DFT results

[RPBE] interfacial diffusion of Ag at the Cu(111)/β-Si3N4(0001) coincidence interface, coincidence-site match of 9:1 surface cells, θ = 0°, Si3N4 strain -0.3%, -0.3% (remark: the same calculation in r2SCAN missed its lab check; an idealized interface): ΔE for moving the solute from its most stable bulk Cu site to the segregation site (negative = downhill) = -0.25 eV
[r²SCAN] Ge dangling bond backed by Ge_2O, with added OH, in the interface region of GeO2 on a Ge(001) substrate, depth in Ge = 0.8 Å, relative to interface 1 (remark: one site in one model; the site was built around H, so may be tight; a lower structure may be missing; the passivant also bonds to other atoms; its depth differs with its charge; not checked against measurements): passivation reaction energy (negative if exothermic) exchanging atoms with O2 molecules and H2 molecules at a Fermi level at mid-gap of Ge = -3.34 eV, passivation reaction energy ΔEr (products minus reactants, H2O source, 1/2 H2 by-product, EF at mid-gap of Ge) = -0.86 eV
[ωB97M-V//r2SCAN+rVV10] α-AlF3(01-12) at its sixfold site, reaction AlCl2* + F* → Al vacancy + AlFCl2(g) at a top Al atom (originally bonded to 6 F), 1.92 nm² cell (remark: not checked against measurements; a state may be metastable): energy change on desorption of the etch product = 4.79 eV
[PBEsol] Si(100)-(2×1), with one H on each dimer atom, band of the torsion of CH3 bonded to C (mixed with the skeletal bend at N bonded to two C and Hf; 2 modes per cell) at the reacting site after the step Si-H* + Hf(NEt2)4 → Si-Hf(NEt2)3* + HNEt2, 1.2 nm² cell (remark: not checked against measurements; the product may have lower forms; less sure, as it couples to atoms that were held): IR intensity per cell from the dynamic dipole normal to the surface = 0.1 km/mol
[rev-vdW-DF2] reaction Ru(acac)2(CO)2(g) + Al(CH3CH(CH2)CH3)3(g) → RuAl(s) + 9/2 CH3C(CH2)CH3(g) + 6 CO(g) + 5/2 H2(g), acac: acetylacetonate (remark: this method missed its lab check, putting depositions too far uphill): electronic contribution to the reaction energy = 7.86 eV, ΔG at 200 °C with each gas at 1 bar = -1.24 eV, ΔG at 300 °C with each gas at 1 bar = -2.90 eV, ΔG at 400 °C with each gas at 1 bar = -4.55 eV
[HSE06 ΔSCF on r2SCAN geometries] Ga2O3 in the amorphous state, Ga atom (neighbours O at 1.90, 1.92, 1.95 and 2.07 Å; H at 1.60 Å; nearest metal Ga at 2.95 Å; 1.6 Å from the defect) at interstitial H (charge -1; as H on metal; nearest metals Ga at 1.6 Å, Ga at 2.3 Å, Ga at 3.0 Å, Ga at 3.1 Å and Ga at 3.2 Å) (remark: not checked against measurements; a learned potential made the glass; usually not the lowest form at this charge; without the cell's charged background, about 0.2 eV higher per unit of positive charge): Ga 2p binding energy relative to the average for gallium in the defect-free film = -0.56 eV
[PBEsol] migration of Mg atoms through the bulk ruthenium lattice (remark: the same calculation in r2SCAN missed its lab check): energy difference between substitutional Mg and the most stable state of Mg there = 0.00 eV, energy of the Mg_Ru–V_Ru pair relative to the most stable Mg state there = 2.73 eV
[B3LYP-D4/C-PCM] first transition state in the aqueous cleavage of the Sn-O bond of Sn(CH3)(OH)2-OSn(OH)2CH3 (a cluster model of a tin-oxo resist) by HF2⁻ with NH4⁺, 3 further explicit waters, etchant at 1 mol/L, its parts already together, a path on which the metal first binds the new group; at this point: Sn-F forms: unsigned wavenumber of the imaginary mode = 40 1/cm
[r²SCAN] amorphous In-Ga-Zn oxide (In:Ga:Zn = 3:2:1), O atom (neighbours Ga at 2.03 Å (which has 4 O), Zn at 2.03 Å (4 O), In at 2.13 Å (4 O), In at 2.20 Å (6 O); 2.61 Å from the defect) at an O vacancy with one H 3.1 Å away (charge 0; as H on metal; the missing O was bonded to 2 In and 2 Ga; the metals nearest to the vacant site are Zn at 2.2 Å, In at 2.2 Å, In at 2.3 Å, In at 2.5 Å and Ga at 3.6 Å) (remark: not checked against measurements; a learned potential made the glass; it may ionize in a larger cell; this form is never the stable one in HSE06): oxygen-17 isotropic hyperfine coupling (HFC) = -48.6 MHz, ¹⁷O hyperfine tensor eigenvalue closest to zero = -40.3 MHz, ¹⁷O hyperfine tensor eigenvalue of second-largest magnitude = -40.5 MHz, ¹⁷O hyperfine coupling Azz (largest-magnitude principal value) = -64.8 MHz
[LDA] monolayer of In2SSe2 adopting the α-In2Se3 structure, layer sequence Se–In–S–In–Se from top to bottom, in a form with sixfold metals and the middle anion centred (AbCaB), on its own relaxed lattice (remark: not checked against measurements): energy difference ΔE with respect to the polar phase = 85.78 meV per 5-atom cell
[rev-vdW-DF2] alpha-cristobalite SiO2 (101) surface carrying 4.9 × 10¹⁴ single silanols/cm², band of the antisymmetric C-H stretch of CH2 bonded to C and Ru (2 modes per cell) at the reacting site after the step O-H* + Ru(EtCp)(dmpd) → O-Ru(dmpd)* + EtCpH (dmpd = 2,4-dimethylpentadienyl), 1.6 nm² surface cell (remark: such values missed their lab check in r2SCAN+rVV10; the product may have lower forms): intensity-weighted centroid of the harmonic frequencies = 3064 1/cm
[ωB97M-V/SMD//B3LYP-D4] fourth intermediate in the aqueous cleavage of the Ge-N bond of GeF3-NH2 (a cluster model of the oxidised surface of a nitride of Ge) by F⁻, 3 further explicit waters, etchant at 1 mol/L, associative path; at this point: adduct: WBI of the Ge–N bond to the leaving group = 0.48, intrinsic atomic orbital partial charge on the central germanium atom = 1.82 e, partial charge on the leaving nitrogen from intrinsic atomic orbital analysis = -0.74 e, WBI(Ge–O, new bond) = 0.64
[RPBE//rev-vdW-DF2] AlH(acac) adsorbed on Al/Cu-terminated η2-CuAl(001) (axes b < c < a), acac: acetylacetonate (remark: the same calculation in rev-vdW-DF2 missed its lab check): energy of formation from Al(s), CH4(g), H2O(g) and H2(g) = 4.21 eV
[r2SCAN+rVV10] GeS2 in the amorphous state, reaction Ge-S + H2S → Ge-SH + H-S of one molecule with one Ge-S bond, after reaction, site: 2.42 Å Ge–S bond selected for low product energy, Ge coordinated by 2 S, leaving S by 2 Ge, angle to the bond 89° (remark: a learned potential made the glass; other bonds change too; the search may have missed a lower form): Bader charge on Ge at the site of attack = 0.71 e, partial charge (Bader) on the leaving S = -0.37 e, AIM charge on the sulfur atom from the reactant molecule = -0.41 e, Bader effective charge of the H atom that undergoes transfer = 0.04 e
[ωB97X-D3(BJ)] the gas-phase protolysis Ta(CH3)3Cl2 + HI → Ta(CH3)2Cl2I + CH4: R_Ta–C (reacting bond in reactant 1) = 2.14 angstrom, BO_Mayer(Ta–C) of the reacting bond in reactant 1 = 1.10, Ta partial charge in the first reactant (Hirshfeld scheme) = 0.68 e, length of the reacting H–I bond in the second reactant = 1.61 angstrom, MBO of the reacting H–I bond in reactant 2 = 0.99
[rev-vdW-DF2] 4H-SiC(0001) surface with 1 ML OH (one per outermost Si atom), ordered monolayer of the aminosilane C16H34F3NSi (O-H* + R-SiMe2(NMe2) → O-SiMe2R* + HNMe2, R = 12,12,12-trifluorododecyl) (remark: this kind of calculation missed its lab check; on the hexagonally stacked one of this polytype's two terraces; at one density or more, the reference surface relaxed to a lower form): grafting density giving the lowest per-molecule energy (of 2.04, 2.44 and 3.05) = 2.04 molecules/nm²
[HSE06 ΔSCF on r2SCAN geometries] zinc-blende GaP, Si_Ga-N_P, charge -1, atom: Ga with 1 N at 1.95 Å and 3 P at 2.35 to 2.42 Å, 2.0 Å from the defect (remark: such values missed their lab check, which had only other elements; one k-point can split like atoms by about 0.3 eV): Ga 2p BE shift vs. pristine crystal = -0.22 eV
[ωB97M-V/C-PCM//B3LYP-D4] aqueous cleavage of the B-O bond of B(OH)F-OSi(OH)3 (a cluster model of borosilicate glass) by HO2⁻ (keeping its O-O bond), with 3 extra explicit water molecules and 1 M etchant, via an associative route (remark: this method missed its lab check): G(reactant complex) − G(separated reactants) at 25 °C = -31.3 kJ/mol, Gibbs free energy of the first transition state (B-O bond formation and H transfer) relative to the separated reactants at 25 °C = -17.8 kJ/mol, ΔG(INT) vs. separated reactants (adduct, 25 °C) = -80.2 kJ/mol, free energy of the second transition state (B–O bond breaking) relative to the isolated reactants at 25 °C = 4.7 kJ/mol, G_rel of the product complex (25 °C, reference: infinitely separated reactants) = -59.7 kJ/mol
[PBEsol on HSE06 geometries] monoclinic ZrO2 (P21/c), C on O's site next to Ge on Zr's site, charge -1, spin 1/2, on the O site with 4 Zr at a mean 2.21 Å, about C1 symmetry, nucleus: Ge with 3 O at 1.81 to 1.87 Å and 1 C at 1.91 Å, part of the defect, 1.91 Å from the atom with the most spin (remark: this charge is never the stable one; the isotropic part lacks core polarization): isotropic hyperfine coupling A_iso of the ⁷³Ge nucleus = 29.3 MHz, ⁷³Ge axial hyperfine parameter b (defined by A∥ = a + 2b) = -0.67 MHz
[r²SCAN] BN (F-43m, #216), Au_i (remark: the spin is unsure; a lower state may be missing; the guest may have taken a host atom's site): number of unpaired electrons in the +2 charge state = 1, number of unpaired electrons in the +1 charge state = 0.0, number of unpaired electrons in the -1 charge state = 0.0, Au site-projected magnetic moment inside the PAW augmentation sphere, defect charge +2 = 0.29 μB
[optB88-vdW//rev-vdW-DF2] elementary step CH3CH2CH2CH3* + * → CH3CH2CH2CH2* + H* on Ir(100) (remark: the same calculation in rev-vdW-DF2 missed its lab check): activation barrier relative to the adsorbed reactant = 0.50 eV, transition-state energy relative to the gas-phase reactant = -0.14 eV
[optB88-vdW//rev-vdW-DF2] SiHCl3* → SiCl3* + H* on NiSi(111) (Ni/Si-terminated) with 1.3 nm⁻² of preadsorbed N,N'-diisopropylacetamidinate, 1.54 nm² cell, iPr-amd: N,N'-diisopropylacetamidinate (remark: the same calculation in rev-vdW-DF2 missed its lab check on clean surfaces' barriers; the layer rearranges into a higher form than its reference, and a lower one may exist): activation barrier relative to the adsorbed reactant = 0.59 eV, transition-state energy relative to the gas-phase reactant = -0.06 eV
[HSE06 on r2SCAN geometries] amorphous In-Ga-Zn oxide (In:Ga:Zn = 2:1:2), Zn atom (bonded to 4 O; 3.87 Å from the defect) at an O vacancy holding two H (charge +2; as one H on metal and a hydroxyl; the missing O was bonded to 3 In and 1 Zn; nearest metals Zn at 1.9 Å, In at 2.1 Å, In at 2.2 Å, Ga at 3.7 Å and In at 3.8 Å) (remark: such values missed their lab check; a learned potential made the glass; the sign means little, as η is near 1): C_Q(⁶⁷Zn) = -21.8 MHz
[DD-PBE0 on HSE06 geometries] HfO2 (Pca21), Ti on Hf's site next to interstitial H, charge -3, spin 1, about C1 symmetry, nucleus: O with 3 Hf at 2.11 to 2.18 Å and 1 Ti at 2.18 Å, 2.18 Å from the atom with the most spin (remark: the electron may be partly the host's own): ¹⁷O isotropic hyperfine coupling constant = 2.26 MHz, ¹⁷O anisotropic hfi parameter (A∥ − a)/2 = 0.53 MHz, ¹⁷O quadrupole coupling constant = -1.46 MHz, Voronoi atomic spin population ρ = 0.032 electrons
[r2SCAN on HSE06 geometries] ordered Hf0.5Zr0.5O2 (Pc, #7), H_i-Ta_Hf, polar orthorhombic phase, Hf and Zr in alternate (001) planes, charge -1, spin 1/2, about C1 symmetry, nucleus: Hf with 7 O at 2.09 to 2.33 Å and 1 H at 2.44 Å, 3.43 Å from the atom with the most spin: Voronoi atomic spin population ρ = 0.030 electrons
[ωB97M-V/SMD//B3LYP-D4] aqueous cleavage of the Si-Si bond of SiH(OH)-SiH2 in the ring SiH(OH)(SiH2)5 (a cluster model of amorphous silicon) by F⁻, with 3 extra explicit water molecules and 1 M etchant, via an associative route (remark: this method missed its lab check; no saddle was found, so a constrained structure stands in for it): Gibbs energy change from the separated reactants to transition state 2 (Si–Si bond scission) at 25 °C = 43.6 kJ/mol
[rev-vdW-DF2] S(ads) on the W (100) facet, 1.2 S/nm², most stable site: S vib. freq. (fixed host, min. of 3 modes) = 200 1/cm, middle of the three vibrational frequencies of S (host atoms fixed) = 205 1/cm, highest of the three vibrational frequencies of S (host atoms fixed) = 250 1/cm
[rev-vdW-DF2] cyclo[C(CH)CCHCHCH] species on Si-terminated ZrSi2(021) (indexed in the c < a < b cell) (remark: this method missed its lab check): energy of formation from CH4(g) and H2(g) = 5.87 eV
[r2SCAN+rVV10] ferroelectric Pca2_1 HfO2(111) film sandwiched between Ru(0001) electrodes under short-circuit conditions, 6 cation planes thick, hcp Ru strained to fit the film, abrupt single-domain model, polarization counted from cubic fluorite, polarized from bottom to top, with one O vacancy just above cation plane 5 from the bottom (by its place in the cubic fluorite), on a site that is fourfold in the bulk, one per 45 Å², neutral cell (remark: not checked against measurements): excess Bader electron count due to the defect, summed over the bottom electrode's own atoms = 0.11, ΔNe (Bader, defect to top electrode's own atoms) = 0.46
[rev-vdW-DF2] sublimation In2(C8H15N2)2(Et)4(s) → In2(C8H15N2)2(Et)4(g) (C8H15N2 has SMILES CCC(C)N=C1CCC[N-]1), molecular crystal, P21/c symmetry, primitive-cell Z = 2, hypothetical structure with the Al analogue as template (remark: this method missed its lab check on differences between like compounds; the real compound may be bridged, and far less volatile; this functional's sublimation energies depend on the pseudopotentials): vibrationless sublimation energy Δ_subE at 0 K = 167.4 kJ/mol, ΔH_subl at 298 K (est., static energy less 2RT) = 162.5 kJ/mol, negative of the intermolecular contribution to the lattice energy (−U_inter) = 171.3 kJ/mol, ΔE_intra (crystal conformation → relaxed gas-phase conformation) = -3.9 kJ/mol
[r2SCAN with HSE06 band edges] Al7BN8 (Cm, #8), Fe_B, ordered alloy (remark: a charge may not be stable; this method missed its lab check): highest stable charge state = 2 e
[harmonic transition-state theory on RPBE//rev-vdW-DF2] N(CH3)2 elimination from surface Mo(N(CH3)2)2 leaving Mo(N(CH3)2)* and adsorbed N(CH3)2 on Si-terminated Mo5Si3(110): log10 of the rate constant of the forward reaction in s⁻¹ at 200 °C = 12.4, log10 of the rate constant of the forward reaction in s⁻¹ at 300 °C = 12.7, log10 of the rate constant of the forward reaction in s⁻¹ at 400 °C = 12.9, base-10 logarithm of the per-site reverse rate constant in s⁻¹ at 300 °C and unit coverages = 5.9